Calculated properties

ditungsten boride (W2B) (I4/mcm, no. 140), neutral W vacancy, 24-atom cell, B-rich | r2SCAN+SOC (remark: doubtful: it includes the strain energy of another functional's geometry) | formation enthalpy: 2.26 eV
In2NP (P3m1, no. 156), (11-20) slab, 5.7 Å film | PET-MAD-S 1.6 (machine-learned potential) | surface energy γ: 0.69 J/m2
beryllium telluride (BeTe) (F-43m, no. 216), (110) slab, 9.9 Å film | LAK (remark: doubtful: it includes the strain energy of another functional's geometry) | surface energy γ: 0.44 J/m2
CdTeMoO6 (P-421m, no. 113), free-standing 2D crystal, 2 layers | LDA | CBM depth below vacuum: 5.33 eV
WC-type tantalum carbide (P-6m2, no. 187), (11-20) slab, 9.1 Å film | GGA-PBE (remark: doubtful: it includes the strain energy of another functional's geometry) | surface energy γ: 2.64 J/m2; vs lab value: TaC (phase not stated): mean surface energy 1.29 J/m² (1373 K)
In4AlP4Sb (I-4, no. 82), (100) slab, 4.7 Å film | GGA-PBEsol | surface energy γ: 0.95 J/m2
Zn3SeTe2 (P3m1, no. 156) | GLLB-SC | computed Eg^dir: 1.251 eV
silicon carbide (SiC) (Cm, no. 8), (010) slab, 8.4 Å film | GGA-PBE | DOS within ~0.2 eV of EF: 0.231 states/eV per atom